## ScCo5Ga7 [Imm2]
r²SCAN results
formation energy: -0.3 eV atom⁻¹